With HSEsol, we obtain for Se substituting for Te in Hf2Te3 (space group R-3) (1 in 18) a density of states within about 0.4 eV of the Fermi energy of 0.363 states/eV per atom.

Calculations on Ca₂GaAl (space group Cmcm, No. 63) with DFT (PBEsol) yield a density of states within about 0.4 eV of the Fermi energy of 0.627 states/eV per atom.

Calculations on ZnAl (space group P4/nmm, No. 129) with HLE17 (remark: doubtful) yield a density of states within about 0.4 eV of the Fermi energy of 0.359 states/eV per atom.

Calculations on ZrOs₃B₂ (space group P6/mmm, No. 191) with hybrid DFT (HSE06) yield a density of states within about 0.4 eV of the Fermi energy of 0.543 states/eV per atom.

Calculations on Si4CGe3 (space group P3m1) with DFT (r2SCAN) yield a density of states within about 0.4 eV of the Fermi energy of 0.102 states/eV per atom.

Calculations on V₃RhAu (space group I4mm, No. 107) with hybrid DFT (HSE06) yield a density of states within about 0.4 eV of the Fermi energy of 0.518 states/eV per atom.

With DFT (PBEsol), we obtain for a neutral vacancy on the titanium sublattice (V_{Ti}) in TiRuRhZn (space group P4mm, No. 99) (cell size N_atoms = 32) a density of states within about 0.4 eV of the Fermi energy of 0.718 states/eV per atom.

With DFT (PBEsol), we obtain for La2Cu2Ga (space group C2/m) a density of states within about 0.4 eV of the Fermi energy of 0.886 states/eV per atom.

Calculations on a neutral Co vacancy in Ti4CoPd (space group P4/mmm) (24-atom cell) with DFT (PBEsol) yield a density of states within about 0.4 eV of the Fermi energy of 0.916 states/eV per atom, a degree of spin polarisation around EF of -0.27 %, a net spin magnetization integrated over the cell of 0.356 Bohr magnetons and a largest atomic spin magnetic moment of 0.270 Bohr magnetons.

Calculations on TiSi₂NbC₄ (space group P3m1, No. 156) with DFT (PBEsol) yield a density of states within about 0.4 eV of the Fermi energy of 0.273 states/eV per atom.

With hybrid DFT (HSE06), we obtain for carbon-site boron (B_{C}) in Sn₂Si₅C (space group Pm, No. 6) (1-in-4 replacement) a density of states within about 0.4 eV of the Fermi energy of 0.126 states/eV per atom.

With DFT (r2SCAN), we obtain for germanium-site nickel (Ni_{Ge}) in Hf₄Co₇Ge₆ (space group Im3̄m, No. 229) (1-in-12 replacement) a density of states within about 0.4 eV of the Fermi energy of 0.434 states/eV per atom.